DFT results

optB88-vdW//r2SCAN+rVV10 gives the reaction Ru(EtCp)2 → C14H17Ru* + H* (by C-H scission; Ru(EtCp)2 = bis(ethylcyclopentadienyl)ruthenium) at a full inhibitor layer of (dimethylamino)dimethyl(octyl)silane (bound by SiMe2(nOct)(NMe2) → SiC12H28N* + ½ H2; 1.9 per nm²) on clean ruthenium (0001) surface (in-plane cell area 1.57 nm²) (remark: not checked against measurements) a transition-state energy relative to the separated reactants of 0.10 eV, an Ea from the adsorbed state of 1.45 eV, a transition-state destabilization by the inhibitor (positive if raised), inhibited minus uninhibited surface at their respective best sites of 1.77 eV and a reaction energy to the adsorbed products, relative to the separated reactants of -0.59 eV.
ωB97M-V//r2SCAN+rVV10 predicts that the reaction O-H* + Si(nPr)Cl3 → O-Si(nPr)Cl2* + HCl (Si(nPr)Cl3 = trichloro(propyl)silane) on a-HfO₂ (6.7 OH/nm²) (in-plane cell area 1.19 nm²) (remark: r2SCAN+rVV10 missed its lab check on barriers; a higher saddle may lie on the way; one patch of a glass that a learned potential made; other bonds change too; the saddle may be that of another motion) has a transition-state energy relative to the separated reactants of -0.65 eV and a maximum barrier from a local minimum on the reaction path of 0.81 eV.
r2SCAN+rVV10 gives the reaction Hf(NMe2)4 → C8H23HfN4* + H* (by C-H scission; Hf(NMe2)4 = tetrakis(dimethylamido)hafnium) at a full inhibitor layer of aniline (bound by aniline → C6H6N* + ½ H2; 3.7 per nm²), less one molecule per cell, on clean copper (110) surface (in-plane cell area 1.08 nm²) (remark: not checked against measurements) a transition-state energy relative to the separated reactants of -0.91 eV, an Ea from the adsorbed state of 0.78 eV and a reaction energy to the adsorbed products, relative to the separated reactants of -0.95 eV.
rev-vdW-DF2//r2SCAN+rVV10 predicts that the reaction MoCl5 → MoCl4* + Cl* at a full inhibitor layer of phenylphosphonic acid (bound by PhPO3H2 → PC6H6O3* + ½ H2; 2.0 per nm²) on bare W(110) (1.48 nm² cell) (remark: not checked against measurements; from a constrained structure, not a true saddle) has a transition-state energy relative to the separated reactants of 0.39 eV and a transition-state destabilization by the inhibitor (positive if raised), inhibited minus uninhibited surface at their respective best sites of 6.53 eV.
optB88-vdW//r2SCAN+rVV10 gives the reaction MoO2Cl2 → MoO2Cl* + Cl* at a full inhibitor layer of iodoethane (bound by EtI → C2H5* + I*; 1.7 per nm²) on clean (100)-oriented TiN surface (in-plane cell area 1.78 nm²) (remark: not checked against measurements) a transition-state energy relative to the separated reactants of -2.89 eV, an Ea from the adsorbed state of 0.45 eV, a transition-state destabilization by the inhibitor (positive if raised), inhibited minus uninhibited surface at their respective best sites of 0.59 eV and a reaction energy to the adsorbed products, relative to the separated reactants of -3.14 eV.